First-principles data

crystal & symmetry & system & theory & remark & result \\
\hline
In2Ga4P5As & R3 & Ge substituting for P (next to 4 Ga), 1 in 10 & DFT-HSE06 & doubtful: it includes the strain energy of another functional's geometry & substitution energy 1.6 eV \\
Zr5NbC6(010) surface & C2/m & t_film = 14.7 Å & DFT-HSE06 & - & calculated bandgap energy 0.0 eV \\
Mg2Ir3Sb(10-10) surface & P-3m1 & t_film = 11.5 Å & HISS & - & E_vac − E_F 4.2 eV \\
Ba2PN3(110) surface & Cmcm & t_film = 16.4 Å & DFT-PBEsol & - & surface energy 0.8 J m⁻² \\
Ni3GeSi & P-6m2 & - & DFT-r2SCAN & - & density of states within about 0.2 eV of the Fermi energy 0.427 states/eV per atom \\
CaPtPdGa2 & I-4m2 & neutral vacant Ca site (Va_Ca), 25-atom simulation cell, with respect to the elemental phases & SCAN & doubtful: it includes the strain energy of another functional's geometry & formation energy E_f 3.3 eV \\
NiV2Se4 & - & (010) film, about 8 Å thick & DFT-PBEsol & - & unit-cell parameter a 6.068 angstrom; lattice constant b 11.36 angstrom; mean nearest-neighbor separation 2.354 angstrom; thickness t measured between outermost atomic centres 7.283 angstrom \\
InGaO3 II & - & substitutional Hg impurity at the In site (Hg_In), 1 of 8 replaced & r2SCAN+D3(BJ) & - & substitution energy 5.2 eV \\
HgZn2Te3(010) surface & Imm2 & t_film = 6.6 Å & DFT-r2SCAN & - & IP 5.2 eV \\
Sr2IrAuC & P4/mmm & substitutional B impurity at the C site (B_C), 1 of 6 replaced & DFT-PBEsol & - & density of states within about 0.4 eV of the Fermi energy 0.395 states/eV per atom \\
CaAgZn4 & F-43m & neutral Zn vacancy, 24-atom cell & DFT (LDA) & doubtful & density of states within about 0.4 eV of the Fermi energy 0.356 states/eV per atom \\
MgPb3Sn2Se6 & P3m1 & neutral antisite Mg on the Sn sublattice (Mg_Sn) (site 1 of 2), 36-atom simulation cell, with respect to the elemental phases & MACE-MPA-0 (machine-learned potential) & - & formation energy E_f -1.4 eV \\